Simulation summary

1. Pt(111) (clean surface), inhibitor layer of butylphosphonic acid (bound by BuPO3H2 → PC4H10O3* + ½ H2), 1.67 nm² supercell: RPBE//r2SCAN+rVV10 (remark: r2SCAN+rVV10 missed its lab check on layers' densities and losses; the full layer is bonded otherwise than a lone molecule) saturation coverage (until sites run out or further molecules gain over 0.6 eV less than the first) 4.2 molecules per nm²
2. reaction Ir(MeCp)(chd)* → Ir(cyclo[C(CH2)CHCHCHCH])(chd)* + H* on Ir(111) precovered with 1.2 (MeCp) per nm², 1.61 nm² cell, chd: 1,3-cyclohexadiene: harmonic transition-state theory on RPBE//rev-vdW-DF2 (remark: any barrier to entering the layer is left out; may be too fast, as any rise to the separated fragments isn't counted) log10 of the reaction probability per collision from the gas (300 °C, if the layer doesn't block it) -17.9
3. bare (100) face of TiN, reaction Ru(EtCp)(dmpd) → Ru(EtCp)* + dmpd* (Ru(EtCp)(dmpd) = (2,4-dimethylpentadienyl)(ethylcyclopentadienyl)ruthenium) at a full inhibitor layer of trimethoxy(propyl)silane (bound by Si(nPr)(OMe)3 → SiC5H13O2* + CH3O*; 1.7 per nm²), cell footprint 1.78 nm², gas pressure set to 10 Pa: transition-state theory on r2SCAN+rVV10 (remark: not checked against measurements; a structure isn't fully relaxed; from a constrained structure, not a true saddle; its electronic state is in doubt; with estimated vibrations) log10 of the prefactor of the reaction from the adsorbed state in s⁻¹ (250 °C) 13.6, log10 of the rate constant of the reaction from the adsorbed state in s⁻¹ (250 °C) -35.8
4. initially bare α-Al2O3(0001), after replacing 5.1 O per nm² by 2 F each, removal of one surface atom as AlF3(g), 1.37 nm² cell: RPBE//r2SCAN+rVV10 (remark: not checked against measurements; an upper bound) removal energy (at the easiest site found, with any ligands taken from the surface) 2.31 eV
5. otherwise clean Si(001)-(2×1) surface, band of the scissor of SiH2 bonded to two Si (one mode per cell) at the reacting site before the step SiH2* → Si* + H2(g) (bridging the two atoms of one dimer (Si and Si)), cell area 2.4 nm²: rev-vdW-DF2 (remark: not checked against measurements) infrared intensity (per cell, field normal to the surface) 58 km/mol
6. a-C:H (36 at.% H, C96H54), one N2 molecule, one cell's permeation bottleneck, inside a ring of 17 C, center 1.58 Å from the nearest original glass atom position, tightest contact 2.01 Å from N to H: r2SCAN+rVV10 (remark: the glass is a bond-switching model; for the intact gas, which may also react with the glass) length of the hop over the barrier 5.0 Å, largest net move of an atom of the glass in the hop over the barrier 0.5 Å, barrier of that single hop from its shallower side (at coarser settings) 0.96 eV, barrier of that single hop from its deeper side (at coarser settings) 1.44 eV
7. Pca2₁ ZrO2 with 3.12% Sr on cation sites, compensated by vacancies on 1.56% of O sites, (111) layer under equibiaxial strain of 0%, one Zr31SrO63 special quasi-random cell, domain-wall-free switching with interchange of spacer and polar sublayers: r2SCAN+rVV10 mean travel of the anions relative to the cations 0.538 Å, effective charge of an anion over its travel -1.97 e
8. initially clean monoclinic HfO2(-111) with 3.1 × 10¹⁴ O atoms per cm² replaced, each by 2 F atoms, reaction O(surface) + 2 HF(g) → 2 F(surface) + H2O(g), 1.31 nm² surface cell: rev-vdW-DF2//r2SCAN+rVV10 (remark: not checked against measurements) mean reaction energy (from zero up to this coverage) -2.08 eV, mean reaction energy (from 1.5 per nm² up to this coverage) -1.86 eV
9. hexagonal La2O3 (P-3m1), interstitial Na: DD-RSH-CAM (remark: this charge state isn't settled) distance from the Na atom to its nearest neighbour, O (charge 0) 2.34 Å, distance from the Na atom to its nearest neighbour, O (charge -1) 2.32 Å
10. AlMe3 adsorbed on fluorinated β-Ga2O3(010), with 2.9 terminal F and 8.7 bridging F per nm², coverage 0.73 per nm², reacted: split into AlC2H6 (on F) and CH3 (on Ga), 1 Al-C bond opened: ωB97M-V//r2SCAN+rVV10 (remark: not checked against measurements; counts from the monomer, though the vapour can be largely dimers; the surface is metastable, as it has a lower form; other products may be lower) reactive adsorption energy from the gas (negative if exothermic) -3.58 eV
11. an isolated pair of neutral Al and Cu atoms, lowest electronic state found, the interaction energy over the bare nuclei's repulsion: scalar-relativistic r2SCAN (remark: not checked against measurements) screening function (0.2 Å apart) 0.265, screening function (0.25 Å apart) 0.211, screening function (0.3 Å apart) 0.165, screening function (0.35 Å apart) 0.130, screening function (0.4 Å apart) 0.104, screening function (0.45 Å apart) 0.0837
12. conversion of [Mn(H2O)6]²⁺ to dissolved [Mn(C2O4)(H2O)4] in water with uptake of one C2O4²⁻ and loss of 2 H2O, ligand, in any protonation state: oxalate: PBE0-D3(BJ)/SMD//B3LYP-D4 with 12 explicit outer waters (remark: the same calculation in ωB97M-V/SMD missed its lab check; the method's mean absolute error on like measurements is 2.2 log units) log10 of the binding constant at 25 °C 7.4
13. the reaction SiI2* → SiI* + I* on Si-terminated C54-TiSi2(111) precovered with 17.6 Si per nm², 1.36 nm² cell: harmonic transition-state theory on RPBE//rev-vdW-DF2 (remark: the surface itself rearranges; the layer rearranges into a lower form than its reference; the layer has a lower arrangement that the search missed; the search may have missed a lower arrangement of the layer) log10 of the forward rate constant in s⁻¹ (200 °C) 5.5, log10 of the forward rate constant in s⁻¹ (300 °C) 6.8, log10 of the forward rate constant in s⁻¹ (400 °C) 7.7, log10 of the backward rate constant in s⁻¹ (300 °C, per site at unit coverages) 4.7
14. short-circuited Ru(0001)/Hf0.5Zr0.5O2(111)/Ru(0001) capacitor with a polar Pca2_1 film, 6 cation planes thick, ordered alloy, hcp Ru strained to fit the film, abrupt single-domain model, polarization counted from cubic fluorite, with 1/2 O removed and 1/2 F added for each outermost cation at its top interface, at the bottom electrode: RPBE on r2SCAN+rVV10 geometries (remark: the same calculation in r2SCAN+rVV10 missed its lab check; includes any change in the interface's bonding) change in the electron barrier on polarization switching (pointing away from the electrode minus toward it) -0.24 eV
15. gas-phase dissociative ionization e⁻ + LaMe2(OH) → LaMe(OH) + CH3⁺ + 2 e⁻: B2GP-PLYP-D3(BJ)//ωB97X-D3(BJ) (remark: not checked against measurements) thermochemical threshold energy at 0 K 12.31 eV
16. an adatom of Al on free-standing monolayer phosphorene: HSE06 most stable charge with Fermi level in mid gap 1 e, highest stable charge 1 e, lowest stable charge -1 e
17. amorphous InGaZnO4 with a low mass density of 5.24 g cm⁻³, O atom (bonded to 1 In, 1 Ga and 2 Zn; 2.70 Å from the defect) at an O vacancy (charge +2; the missing O was bonded to 1 In, 1 Ga and 2 Zn; nearest metals In at 2.3 Å, Zn at 2.4 Å, Zn at 2.5 Å, Ga at 2.8 Å and Zn at 3.4 Å): HSE06 on r2SCAN geometries (remark: such values missed their lab check; a learned potential made the glass) quadrupole coupling C_Q of ¹⁷O 4.57 MHz
18. 3C-SiC, Ir_Si, q = +1, n_def = 1 × 10²⁰ cm⁻³, no scattering by free carriers: HSE06 (partly with r2SCAN force constants) + T-matrix and Boltzmann transport (remark: the same calculation in r2SCAN missed its lab check on dopants that give free carriers; the defect's scattering is probably a little low; from a small supercell, whose images affect the defect strongly) lattice thermal conductivity at 300 K (with only the defect's force-constant change) 388 W/(m K)
19. an isolated pair of neutral B and Ta atoms, lowest electronic state found, spin-unrestricted: scalar-relativistic r2SCAN net number of unpaired spins (0.15 Å apart) 2, net number of unpaired spins (0.2 Å apart) 2, net number of unpaired spins (0.4 Å apart) 2, net number of unpaired spins (0.45 Å apart) 2, net number of unpaired spins (0.5 Å apart) 2, net number of unpaired spins (0.6 Å apart) 2
20. wurtzite Al0.67Sc0.33N with Ca on 4.17% of the cation sites and Si on 4.17% of the cation sites, stress-free, one quasi-random Al28Sc16Si2Ca2N48 cell: HSE06 (remark: not checked against measurements) lattice constant a 3.279 Å, lattice constant c 5.035 Å
21. ionization of [AuCl(H2O)] in water to its conjugate base [AuCl(OH)]⁻ and H⁺: r2SCAN-D4/SMD//B3LYP-D4 with 12 explicit outer waters (remark: the same calculation in ωB97M-V/SMD missed its lab check; the method's mean absolute error on like measurements is 2.6 log units) pKa at 25 °C 5.0
22. amorphous Si3N4 film surface with NH2 and NH site densities of 4.3 and 4.3 nm⁻², respectively, reaction [C4H10N]H* + Ru(EtCp)2 → [C4H10N]Ru(EtCp)* + EtCpH (Ru(EtCp)2 = bis(ethylcyclopentadienyl)ruthenium) at a full inhibitor layer of butylamine (bound by BuNH2 → C4H11N*; 1.7 per nm²), 1.16 nm² supercell: optB88-vdW//r2SCAN+rVV10 (remark: not checked against measurements; a spectator ligand has slipped on or left its metal; an unconfirmed saddle; its edge-sharing tetrahedra may be unusually reactive; one patch of a glass that a learned potential made; other bonds change too; the slab has a lower form) transition-state energy (relative to the separated reactants) 2.08 eV, activation barrier (from the adsorbed state) 3.45 eV
23. N_2O≡Si dangling bond near the Si(001)/Si2N2O interface, 3.5 Å into the amorphous Si2N2O from interface 1, total charge 0, reaction: Si-H + H2O → Si-OH + H2: HISS + transition-state theory with a kT/h prefactor (remark: one path at one site in one model; not checked against measurements) log10 of the zero-point-corrected forward rate per second (at 125 °C) -8.6, log10 of the zero-point-corrected forward rate per second (at 400 °C) 0.4, log10 of the zero-point-corrected reverse rate per second (at 125 °C) -11.9, log10 of the zero-point-corrected reverse rate per second (at 400 °C) -1.5
24. bixbyite-structure In2O3(111) fluorinated to 3.4 F per nm², reaction InBr* + 2 F* → In vacancy + InF2Br(g) at a top In atom (originally bonded to 3 O and 3 F), 1.78 nm² surface cell: ωB97M-V//r2SCAN+rVV10 (remark: not checked against measurements) desorption energy of the etch product 6.38 eV